Within GGA-PBEsol, orthorhombic CdCl₂ in Pnnm, No. 58 is found to have a density of 4.168 g/cm3, a ⟨d_NN⟩ of 2.597 Å, a cell length a of 5.965 Å, a lattice constant b of 6.318 Å, a c-axis lattice parameter of 3.875 Å and a mean distance d_avg of the 6 nearest atoms from the Cd site of 2.623 Å. In experiments on CdCl2 (hexagonal, R-3m), the density is 4.05 g/cm³.
Within GGA-PBEsol, trigonal Au₂In₂Bi in P3m1, No. 156 is found to have a volume per atom of 24 Å^3/atom.
Within GGA-PBE, trigonal Ti₄S₂Se₃Te₃ in P3m1, No. 156 is found to have a DOS within ~0.4 eV of E_F of 0.632 states/eV per atom.
tetragonal perovskite BaTiO₃ was studied in DFT-LDA, where its average high-frequency dielectric constant equals 6.196, its long-wavelength index of refraction (isotropic average) equals 2.489 and its birefringence n_∥ − n_⊥ relative to the optic axis equals -0.161. Experimentally, it has an electronic permittivity of 5.4, a refractive index of 2.365 (at 546 nm) and a size of the birefringence of 0.064 (single crystal, at 600 nm).
rhombohedral AsScSeTe₂ in R3m, No. 160 was studied in PET-OMAD-S+D3(BJ) (machine-learned potential), where its bulk modulus B equals 60 GPa.
trigonal AgCuAl in P3m1, No. 156 ([0001] axis strained uniaxially by -2.4%) was studied in PET-OMAD-S (machine-learned potential), where its volume per atom equals 14 Å^3/atom.
cubic Hf₃NbN₄ in Pm3̄m, No. 221 was studied in GGA-PBEsol, where its DOS within ~0.2 eV of E_F equals 0.388 states/eV per atom.
Within r²SCAN, Hf3VC2N2 in R3m is found to have an enthalpy of formation of -1.4 eV/atom.